{"formula": "amorphous-phase PtAl₂", "case": "quenched from the melt", "xc": "PBEsol", "remark": "a learned potential made the glass", "shortest distance from Pt to the nearest Pt [Å]": 2.71, "shortest distance from Pt to the nearest Al [Å]": 2.36, "shortest distance from Al to the nearest Al [Å]": 2.54}
{"formula": "reaction Al(C2H5)2(acac)* → Al(C2H5)(acac)* + C2H5* on Al/Ru-terminated RuAl(110)", "case": "acac: acetylacetonate", "xc": "RPBE//rev-vdW-DF2", "remark": "the reactant is unbound in this method, so this means little", "activation barrier from the adsorbed reactant [eV]": 0.09}
{"formula": "ordered Hf₀.₅Zr₀.₅O₂", "sg": "Pc", "case": "(Mg_Hf + W_Hf) complex, polar orthorhombic phase, Hf and Zr in alternate (001) planes, charge -2, spin 1, about C1 symmetry, nucleus: Hf with 7 O at 2.05 to 2.25 Å, 3.53 Å from the atom with the most spin", "xc": "r2SCAN on HSE06 geometries", "remark": "hardly checked against measurements for such a metal; the isotropic part lacks core polarization", "isotropic ¹⁷⁷Hf hyperfine coupling a [MHz]": 3.90, "axial ¹⁷⁷Hf hyperfine coupling b (A∥ = a + 2b) [MHz]": 0.26}
{"formula": "PtSSe (S-Pt-Se upward) on PtSe₂, AbC BaC stacked heterobilayer", "case": "stacking written from the bottom layer up, anion sites capitalized, lattice mismatch fully accommodated by strain", "xc": "optB86b-vdW", "remark": "not checked against measurements; sensitive to the choice of valence shells", "energy relative to AbC AcB stacking [meV per unit cell]": -12.97, "interlayer spacing between the facing atomic planes [Å]": 2.725}
{"formula": "gas-phase dissociative ionization e⁻ + NiMe2(tmeda) → NiMe(tmeda)⁺ + CH3 + 2 e⁻", "case": "tmeda: tetramethylethylenediamine", "xc": "B2GP-PLYP-D3(BJ)//ωB97X-D3(BJ)", "remark": "not checked against measurements", "thermochemical threshold energy at 0 K [eV]": 7.61}
{"formula": "Sc adatom on a free-standing 1T-TiS₂ monolayer with a nearest-neighbour S divacancy across the layer, one vacancy in the top and one in the bottom face", "xc": "r2SCAN+rVV10", "remark": "not checked against measurements; the empty opening is metastable; assumes that the spin changes freely", "barrier to pass through the sheet from where it lands [eV]": 0.93}
{"formula": "ZrO₂ in the centrosymmetric, antipolar orthorhombic Pbca structure", "case": "in-plane lattice fixed to the polar phase's (101) plane at -1% biaxial strain, most stable orientation of this phase", "xc": "r2SCAN+rVV10", "mean Bader charge of Zr [e]": 2.69, "mean Bader charge of O [e]": -1.34}
{"formula": "hydroxylated anatase TiO2(001), with 4.7 terminal OH per nm²", "case": "N atom (in H3N2; bonded to H and N, and to Ti of the surface; accepting an H bond from O) of the adsorbed product of the step OH* + N2H4 → NHNH2* + H2O, coverage 0.78 per nm²", "xc": "PBEsol ΔSCF on r2SCAN+rVV10 geometries", "remark": "the real surface's full reconstruction is left out; the product may have lower forms", "core-level N 1s binding energy (from the vacuum level of the adsorbate-free surface, calibrated to one measured line) [eV]": 404.81}
{"formula": "MgAl2O4 spinel", "sg": "Fd-3m", "case": "Bi on Al's site", "xc": "r2SCAN", "local moment on the Bi atom (charge +1, in its PAW sphere) [μB]": 0.16, "local moment on the Bi atom (charge -1, in its PAW sphere) [μB]": 0.41, "local moment on the Bi atom (charge -3, in its PAW sphere) [μB]": 0.34}
{"formula": "abstraction by H in the gas phase, Al(CH₃CH(CH₃)O)(CH₃)₂ + H → Al(CH₃C(CH₃)O)(CH₃)₂ + H₂", "xc": "r2SCAN-D4//ωB97X-D3(BJ)", "reaction enthalpy at 298 K [kJ/mol]": -65.9}
{"formula": "α-quartz SiO2", "sg": "P3221", "case": "Ga on Si's site next to interstitial Li, charge -1, spin 1/2, about C1 symmetry, nucleus: O with 2 Si at 1.60 to 1.61 Å, 3.35 Å from the atom with the most spin", "xc": "PBEsol on HSE06 geometries", "remark": "this charge is never the stable one", "isotropic ¹⁷O hyperfine coupling a [MHz]": -35.5, "axial ¹⁷O hyperfine coupling b (A∥ = a + 2b) [MHz]": -1.49, "quadrupole coupling eQVzz/h of ¹⁷O [MHz]": -5.33, "net spin on the atom (in its Voronoi cell) [electrons]": 0.045}
{"formula": "amorphous In-Ga-Zn-O (In:Ga:Zn = 1:4:1)", "case": "Ga atom (with a share of the trapped electrons; neighbours O at 1.94, 1.94, 1.95 and 2.22 Å; nearest metal Ga at 2.42 Å; 1.72 Å from the defect) at an O vacancy (charge 0; the missing O was bonded to 3 Ga; nearest metals Ga at 1.2 Å, Ga at 1.7 Å, Ga at 3.0 Å, Zn at 3.1 Å and Ga at 3.5 Å)", "xc": "r2SCAN", "remark": "not checked against measurements; a learned potential made the glass; with the core hole its sign may differ", "initial-state Ga 1s binding-energy shift (relative to its element's mean in the defect-free film) [eV]": -0.20, "initial-state Ga 1s binding-energy shift (relative to the same atom without the defect) [eV]": -0.03}
{"formula": "N₂O(ads) → NO(ads) + N(ads) on Ru(0001) with 0.6 nm⁻² of preadsorbed para-cymene", "case": "1.59 nm² cell, cymene: p-cymene", "xc": "rev-vdW-DF2", "N-N distance in the transition state (breaking bond) [Å]": 1.64, "magnitude of the transition state's imaginary frequency (rigid slab) [cm-1]": 330, "net Bader charge on the adsorbate in the transition state [e]": -1.25, "zero-point correction to the forward barrier [eV]": -0.02}
{"formula": "amorphous In-Zn oxide (In:Zn = 1:2)", "case": "11 O atoms (those within 4 Å of the defect) at interstitial H (charge -1; as H on metal; nearest metals In at 1.8 Å, Zn at 1.9 Å, Zn at 2.1 Å, In at 2.9 Å and In at 2.9 Å)", "xc": "r2SCAN", "remark": "not checked against measurements; a learned potential made the glass; usually not the lowest form at this charge; without the cell's charged background, about 0.2 eV higher per unit of positive charge", "mean initial-state O 1s binding-energy shift (relative to the same atoms without the defect) [eV]": -0.16}
{"formula": "amorphous InGaO_x (In/Ga = 1/5)", "case": "O atom (bonded to 3 Ga; 2.82 Å from the defect) at an O vacancy holding one H (charge -1; as H on metal; the missing O was bonded to 1 In and 2 Ga; nearest metals Ga at 1.3 Å, Ga at 2.0 Å, In at 2.2 Å, Ga at 3.5 Å and Ga at 3.6 Å)", "xc": "r2SCAN", "remark": "not checked against measurements; a learned potential made the glass; metals trap two of the electrons, and in HSE06 such forms are almost never as stable as charge +1; without the cell's charged background, about 0.2 eV higher per unit of positive charge; with the core hole its sign may differ", "initial-state O 1s binding-energy shift (relative to its element's mean in the defect-free film) [eV]": -0.15, "initial-state O 1s binding-energy shift (relative to the same atom without the defect) [eV]": -0.35}
{"formula": "bare Cu(111)", "case": "surface Cu atom (bonded to 9 Cu, and to O of the adsorbate; 0.1 Å above the adsorbate-free surface's top heavy atom; one of 2 alike) beside intact adsorbed Ti(OMe)4, coverage 1.14 per nm²", "xc": "RPBE ΔSCF on r2SCAN+rVV10 geometries", "remark": "its lab check passed, but had no case like this", "core-level Cu 2p3/2 binding energy (from the Fermi level, calibrated to one measured line) [eV]": 932.53, "core-level Cu 2p3/2 binding-energy shift (relative to the substrate's own line) [eV]": -0.28}
{"formula": "reaction 3/2 [Cu(Me-amd)]2(g) + 3 [Al(CH3)2Cl]2(g) → Cu3Al(s) + 3 Al(Me-amd)Cl2(g) + 2 Al(CH3)3(g) + 6 CH3(g)", "case": "Me-amd: N,N'-dimethylacetamidinate", "xc": "optB88-vdW//rev-vdW-DF2", "remark": "this method missed its lab check, putting depositions too far uphill", "electronic reaction energy [eV]": 8.24, "reaction free energy with each gas at 1 bar (200 °C) [eV]": 2.51, "reaction free energy with each gas at 1 bar (300 °C) [eV]": 1.46, "reaction free energy with each gas at 1 bar (400 °C) [eV]": 0.42}
{"formula": "the aqueous cleavage of the Si-Si bond of SiH(SiH3)(OH)-SiH3 (a cluster model of silicon) by HF with H3O⁺", "case": "3 further explicit waters, etchant at 1 mol/L, its parts already together, associative path", "xc": "ωB97M-V/C-PCM//B3LYP-D4", "remark": "this method missed its lab check; in ωB97M-V/SMD it lies below a neighboring minimum, so is no barrier from that side", "Gibbs energy of the second transition state relative to the separated reactants (H transfer, 25 °C) [kJ/mol]": 69.9}
{"formula": "4H-silicon carbide", "case": "(Si_C + Fᵢ) complex, k-type C site, M = 1 μB (q = +2), M = 0 μB (q = +1), metastable structure at q = +1", "xc": "HSE06 + one-dimensional multiphonon theory", "remark": "one charge is never the lowest (negative U); the carrier changes its orbital on the way; from an extrapolated curve; other routes probably dominate; such values missed their lab check badly, and real capture can be far faster", "direct multiphonon capture cross-section at 300 K (electron capture at charge +2) [cm²]": 6e-23, "direct multiphonon capture cross-section at 150 K (electron capture at charge +2) [cm²]": 1.9e-24, "direct multiphonon capture cross-section at 450 K (electron capture at charge +2) [cm²]": 2.3e-21, "direct multiphonon capture coefficient at 300 K (electron capture at charge +2) [cm³/s]": 1.2e-15, "activation energy of the capture cross-section near 300 K (electron capture at charge +2) [eV]": 0.20}
{"formula": "bare cubic TaN(100), distorted", "case": "intact adsorbed SiHCl3, coverage 0.65 per nm²", "xc": "r2SCAN on r2SCAN+rVV10 geometries", "remark": "the thin slab distorts; the surface is metastable, as it has a lower form; partly dissociated, with a bond stretched by over 18%; at best metastable, as a reacted form is lower", "work function with the adsorbate [eV]": 3.87}
{"formula": "wurtzite zinc oxide", "case": "Se_O center, spin magnetic moments of 0 and 1 μB in charge states +2 and +1, respectively", "xc": "DD-r2SCAN", "remark": "one vibration describes it poorly; from an extrapolated curve; such values missed their lab check", "Huang Rhys factor (charge +2, from the geometry of charge +1)": 32, "Huang Rhys factor (charge +1, from the geometry of charge +2)": 82}
{"formula": "the aqueous cleavage of the Si-O bond of Si(OH)2-O in the ring Si(OH)2O(SiH2O) (a cluster model of strained SiO2) by F⁻ with NH4⁺", "case": "3 further explicit waters, etchant at 1 mol/L, its parts already together, associative path", "xc": "LC-ωPBE-D3(BJ)/SMD//B3LYP-D4", "remark": "this method missed its lab check", "Gibbs energy of the reactant complex relative to the separated reactants (25 °C) [kJ/mol]": 10.1, "Gibbs energy of the first transition state relative to the separated reactants (Si-F forms, 25 °C) [kJ/mol]": 24.9, "Gibbs energy of the intermediate relative to the separated reactants (adduct, 25 °C) [kJ/mol]": -28.6, "Gibbs energy of the second transition state relative to the separated reactants (Si-O breaks, 25 °C) [kJ/mol]": -22.6, "Gibbs energy of the product complex relative to the separated reactants (25 °C) [kJ/mol]": -74.6}
{"formula": "Li and Ga co-doped wurtzite ZnO (16.7% and 16.7% of cation sites, respectively)", "case": "stress-free, Zn₃₂Li₈Ga₈O₄₈ SQS supercell, one configuration", "xc": "r2SCAN+rVV10", "remark": "this method missed its lab check", "optical permittivity perpendicular to c": 4.00, "optical permittivity along c": 4.09}
{"formula": "orthorhombic MgZnO₂ (Pmc2₁) doped with Al at 3.12% of the Mg sites, i.e. 6.6×10²⁰ Al per cm³", "case": "ordered-alloy model without spin-orbit coupling, periodic arrangement of neutral dopant atoms, undoped bulk r2SCAN cell dimensions", "xc": "TASK on r2SCAN geometries", "remark": "the same calculation in HSE06 missed its lab check", "optical effective mass along a (undoped host with as many electrons in rigid bands) [m_e]": 0.446, "optical effective mass along b (undoped host with as many electrons in rigid bands) [m_e]": 0.473, "optical effective mass along c (undoped host with as many electrons in rigid bands) [m_e]": 0.458}